DFT results

Crystal, Case, Functional, Remark, Result
bare a-InGaZnO4 surface, "Cl atom (bonded to Zr, and to Ga of the surface) of intact adsorbed ZrCl4, coverage = 0.86/nm2", HSE06 ΔSCF on r2SCAN+rVV10 geometries, "its lab check passed, but had no case like this; one small patch, and a learned potential made the glass", "core-level Cl 2p3/2 binding energy (from the vacuum level of the adsorbate-free surface, calibrated to one measured line) 204.71 eV"
Ru(0001) surface with a 1/4 ML p(2×2) oxygen adlayer in hcp hollow sites, "Cl atom (bonded to 3 Ru of the surface) of reacted HCl (split into Cl (on Ru) and H (on Ru)), coverage = 0.99/nm2", PBEsol ΔSCF on r2SCAN+rVV10 geometries, other products may be lower, "core-level Cl 2p3/2 binding energy (from the Fermi level, calibrated to one measured line) 198.66 eV"
clean (110) surface of molybdenum, "Cl atom (bonded to 3 Mo of the surface; one of 2 alike) of the adsorbed product of the step MoO2Cl* → MoO2* + Cl* (earlier: MoO2Cl2 dissociates at its bond to Cl), coverage = 0.89/nm2", r2SCAN ΔSCF on r2SCAN+rVV10 geometries, "its lab check passed, but had no case like this; the product may have lower forms", "core-level Cl 2p3/2 binding energy (from the Fermi level, calibrated to one measured line) 199.41 eV"
bare Ir(111), "Cl atom (bonded to Hf) of intact adsorbed HfCl4, coverage 0.98 per nm²", PBEsol ΔSCF on r2SCAN+rVV10 geometries, "its lab check passed, but had no case like this; a charge-transfer final state, so the main line may lie higher", "core-level Cl 2p3/2 binding energy (from the Fermi level, calibrated to one measured line) 198.22 eV"
bare m-HfO2(001) surface, "Cl atom (bonded to Mo) of intact adsorbed MoO2Cl2, coverage = 0.95/nm2", r2SCAN ΔSCF on r2SCAN+rVV10 geometries, "its lab check passed, but had no case like this; the surface is metastable, as it has a lower form; partly dissociated, with a bond stretched by over 18%; at best metastable, as a reacted form is lower; a bond of the surface opens", "core-level Cl 2p3/2 binding energy (from the vacuum level of the adsorbate-free surface, calibrated to one measured line) 203.85 eV"
clean (111) surface of rhodium, "Cl atom (bonded to Ti, and to Rh of the surface; one of 2 alike) of intact adsorbed TiCl4, coverage = 1.01/nm2", r2SCAN ΔSCF on r2SCAN+rVV10 geometries, "its lab check passed, but had no case like this", "core-level Cl 2p3/2 binding energy (from the Fermi level, calibrated to one measured line) 198.38 eV"
clean NiSi(010) slab (Miller indices referred to the Pnma cell with b shortest), "Cl atom (in Cl2P; bonded to P) of reacted PCl3 (split into Cl2P (on Ni and Si) and Cl (on Si)), coverage = 0.89/nm2", PBEsol ΔSCF on r2SCAN+rVV10 geometries, "its lab check passed, but had no case like this; the thin slab distorts; the surface is metastable, as it has a lower form; other products may be lower", "core-level Cl 2p3/2 binding energy (from the Fermi level, calibrated to one measured line) 199.03 eV"
clean (111) surface of copper, "Cl atom (bonded to B, and to Cu of the surface; one of 3 alike) of intact adsorbed BCl3, coverage = 1.14/nm2", RPBE ΔSCF on r2SCAN+rVV10 geometries, "its lab check passed, but had no case like this", "core-level Cl 2p3/2 binding energy (from the Fermi level, calibrated to one measured line) 199.18 eV"
bare β-Si3N4(0001), "Cl atom (bonded to Zr, and to Si of the surface; one of 3 alike) of intact adsorbed ZrCl4, coverage 0.67 per nm²", r2SCAN ΔSCF on r2SCAN+rVV10 geometries, "its lab check passed, but had no case like this; the surface is metastable, as it has a lower form", "core-level Cl 2p3/2 binding energy (from the vacuum level of the adsorbate-free surface, calibrated to one measured line) 205.36 eV"
"dried amorphous SiO2, with strained, exposed Si and 1.4 free OH per nm²", "Cl atom (bonded to Mo; Cl-Mo 2.24 Å) of intact adsorbed MoOCl4, coverage 0.69 per nm²", r2SCAN ΔSCF on r2SCAN+rVV10 geometries, "its lab check passed, but had no case like this; one small patch, and a learned potential made the glass; the surface is metastable, as it has a lower form; at best metastable, as a reacted form is lower; less sure, as electrons probably drifted into a level that the hole pulls down", "core-level Cl 2p3/2 binding energy (from the vacuum level of the adsorbate-free surface, calibrated to one measured line) 206.01 eV"
clean RuAl(110), "Cl atom (in Cl4Ta; bonded to Ta; one of 2 alike) of reacted TaCl5 (split into Cl4Ta (on Al and Ru) and Cl (on Al and Ru)), coverage = 1.00/nm2", PBEsol ΔSCF on r2SCAN+rVV10 geometries, "its lab check passed, but had no case like this; other products may be lower", "core-level Cl 2p3/2 binding energy (from the Fermi level, calibrated to one measured line) 198.66 eV"
bare alpha-Al2O3 (0001), "Cl atom (bonded to Si, and to Al of the surface; one of 2 alike) of intact adsorbed Si2Cl6, coverage = 0.73/nm2", PBEsol ΔSCF on r2SCAN+rVV10 geometries, "its lab check passed, but had no case like this; at best metastable, as a reacted form is lower", "core-level Cl 2p3/2 binding energy (from the vacuum level of the adsorbate-free surface, calibrated to one measured line) 206.51 eV"
clean CoSi2(111) surface with Si–Co–Si trilayer termination, "Cl atom (bonded to Si and Co of the surface; one of 2 alike) of reacted SOCl2 (split into OS (on Co and Si) and 2 × Cl (on Co and Si)), coverage = 0.91/nm2", RPBE ΔSCF on r2SCAN+rVV10 geometries, "its lab check passed, but had no case like this; other products may be lower", "core-level Cl 2p3/2 binding energy (from the Fermi level, calibrated to one measured line) 198.78 eV"
clean (100) surface of silicon with p(2×2) ordering of buckled dimers, "Cl atom (in Cl2MoO; bonded to Mo; Cl-Mo 2.23 Å) of reacted MoOCl4 (split into Cl2MoO (on Si) and 2 × Cl (on Si)), coverage = 0.85/nm2", HSE06 ΔSCF on r2SCAN+rVV10 geometries, "its lab check passed, but had no case like this; other products may be lower; less sure, as electrons probably drifted into a level that the hole pulls down", "core-level Cl 2p3/2 binding energy (from the vacuum level of the adsorbate-free surface, calibrated to one measured line) 203.94 eV"
AlN(0001) with 75% F coverage relative to the top-layer Al sites, "Cl atom (bonded to Al of the surface) of reacted AlCl3 (split into AlCl2 (on Al and F) and Cl (on Al)), coverage = 1.00/nm2", PBEsol ΔSCF on r2SCAN+rVV10 geometries, "its lab check passed, but had no case like this; the slab has an unscreened polarization field; the slab's own field lowers the top's lines by roughly 0.55 eV against the substrate's; other products may be lower", "core-level Cl 2p3/2 binding energy (from the vacuum level of the adsorbate-free surface, calibrated to one measured line) 204.58 eV"
"hydroxylated monoclinic ZrO2(-111), with 4.5 bridging OH per nm²", "Cl atom (in C3H7Cl2Si; bonded to Si, and to Zr of the surface; Cl-Si 2.25 Å, Cl-surface Zr 2.73 Å) of reacted Si(nPr)Cl3 (split into C3H7Cl2Si (on O and Zr) and Cl (on Zr)), coverage 0.75 per nm²", r2SCAN ΔSCF on r2SCAN+rVV10 geometries, "its lab check passed, but had no case like this; other products may be lower", "core-level Cl 2p3/2 binding energy (from the vacuum level of the adsorbate-free surface, calibrated to one measured line) 203.89 eV"
bare W(110), "Cl atom (bonded to 3 W of the surface; one of 4 alike) of the adsorbed product of the step MoCl3* → MoCl2* + Cl* (earlier: MoCl5 dissociates at its bond to Cl, then the fragment gives Cl to the face), coverage 0.88 per nm²", PBEsol ΔSCF on r2SCAN+rVV10 geometries, "its lab check passed, but had no case like this; one Cl had left the Mo atom beforehand, which the equation doesn't show; the product may have lower forms", "core-level Cl 2p3/2 binding energy (from the Fermi level, calibrated to one measured line) 199.53 eV"